AM05 gives a neutral zinc vacancy (VZn) in triclinic CuZn₂P₂O₈ (P1̄) (26-atom cell, chemical potentials of the pure elements) (remark: doubtful: it includes the strain energy of another functional's geometry) an E_form of 4.94 eV. r²SCAN gives a neutral In vacancy (site 1 of 2) in In3GaAl2Sb6 (P2) (24-atom cell, from the pure elements) an E_form of 2.76 eV. HSE predicts that a neutral niobium vacancy (VNb) (next to 3 Nb and 5 Ta) in monoclinic Ta₆Nb₅ intermetallic (C2/m) (33-atom cell, Ta-rich growth conditions) (remark: doubtful: it includes the strain energy of another functional's geometry) has an E_form of 3.18 eV. GGA-PBEsol predicts that a neutral Zn vacancy (site 1 of 2) in HgZnSe2 (P1) (32-atom cell, from the pure elements) has an E_form of 2.72 eV. HSE gives neutral selenium on the tellurium site (SeTe) in monoclinic CuMnSeTe (Cm) (32-atom cell, chemical potentials of the pure elements) (remark: doubtful: it includes the strain energy of another functional's geometry) an E_form of -0.55 eV. optB88-vdW predicts that a neutral lanthanum vacancy (VLa) (site 3 of 4) in tetragonal La₁₀Sn₄O₃ (lanthanum tin oxide) (I4/mmm) (34-atom cell, chemical potentials of the pure elements) (remark: doubtful: it includes the strain energy of another functional's geometry) has an E_form of 2.56 eV. PBEsol+D3(BJ) gives a neutral gallium vacancy (VGa) (next to 4 N) in tetragonal Ga₃N₂P (I4̄m2) (30-atom cell, chemical potentials of the pure elements) (remark: doubtful: it includes the strain energy of another functional's geometry) an E_form of 5.53 eV. MACE-MPA-0 (machine-learned potential) gives a neutral interstitial hydrogen atom (Hᵢ) in orthorhombic YbCuPbSe₃ (ytterbium copper lead selenide) (Cmcm) (36-atom cell, chemical potentials of the pure elements) an E_form of -0.29 eV. TM gives neutral aluminum on the gallium site (AlGa) in monoclinic In₃Ga₂AlSb₆ (indium gallium aluminum antimonide) (P2) (24-atom cell, chemical potentials of the pure elements) (remark: doubtful: it includes the strain energy of another functional's geometry) an E_form of 0.05 eV. N12 predicts that a neutral interstitial copper atom (Cuᵢ) in monoclinic InGa₂B₂Sb₅ (Cm) (30-atom cell, chemical potentials of the pure elements) (remark: doubtful: it includes the strain energy of another functional's geometry) has an E_form of 1.08 eV. r²SCAN gives a neutral C interstitial in La3ScSn12 (P4/mmm) (32-atom cell, from the pure elements) an E_form of 2.12 eV. GGA-PBEsol gives a neutral phosphorus vacancy (VP) in monoclinic BaPd₈P₂ (barium palladium phosphide) (C2/m) (33-atom cell, chemical potentials of the pure elements) an E_form of 3.26 eV. GGA-PBEsol predicts that neutral iron on the germanium site (FeGe) in trigonal Mn₄FeGe₃ (manganese iron germanide) (P3̄1m) (32-atom cell, chemical potentials of the pure elements) has an E_form of 1.40 eV. r2SCAN+SOC predicts that a neutral Sb vacancy (site 5 of 8) in In5Al3Sb8 (Pm) (32-atom cell, from the pure elements) (remark: doubtful: it includes the strain energy of another functional's geometry) has an E_form of 2.58 eV. MACE-MPA-0 (machine-learned potential) predicts that a neutral Pd-on-Pt antisite (4-fold site) in Ca2Pt3PdSi4 (C222) (30-atom cell, from the pure elements) has an E_form of 0.39 eV. DFT-LDA predicts that neutral interstitial aluminum (Alᵢ) in trigonal Sc₃In₃Al₂N₈ (scandium indium aluminum nitride) (P3m1) (32-atom cell, chemical potentials of the pure elements) (remark: doubtful: it includes the strain energy of another functional's geometry) has an E_form of 3.52 eV. r²SCAN gives a neutral sodium vacancy (VNa) in trigonal Na₂ZrF₆ (sodium zirconium fluoride) (P3̄1m) (27-atom cell, chemical potentials of the pure elements) an E_form of 7.52 eV. MACE-MPA-0 (machine-learned potential) predicts that a neutral cadmium vacancy (VCd) (next to 2 F and 4 O) in monoclinic Cd₅B₃O₉F (Cm) (36-atom cell, chemical potentials of the pure elements) has an E_form of 3.88 eV. PET-OMAD-S (machine-learned potential) predicts that a neutral palladium vacancy (VPd) in cubic MgPt₆Pd intermetallic (Fm3̄m) (32-atom cell, chemical potentials of the pure elements) has an E_form of 1.50 eV. r2SCAN+SOC gives a neutral Zn vacancy (site 2 of 3) in Au4Zn3In (P4/mmm) (32-atom cell, from the pure elements) (remark: doubtful: it includes the strain energy of another functional's geometry) an E_form of 0.50 eV. r2SCAN+SOC predicts that a neutral H interstitial in NbW6Mo5 (Immm) (24-atom cell, from the pure elements) (remark: doubtful: it includes the strain energy of another functional's geometry) has an E_form of 0.52 eV. GGA-PBEsol predicts that a neutral selenium vacancy (VSe) (site 2 of 2) in monoclinic MgCd₄Se₂Te₃ (Cm) (30-atom cell, chemical potentials of the pure elements) has an E_form of 2.84 eV. PET-MAD-S 1.6 (machine-learned potential) predicts that a neutral W interstitial in W2N3 (Cm) (30-atom cell, W-rich) has an E_form of 0.08 eV. r2SCAN+rVV10 gives a neutral Sc-on-Mg antisite in MgScPdNi (F-43m) (32-atom cell, from the pure elements) an E_form of -0.49 eV.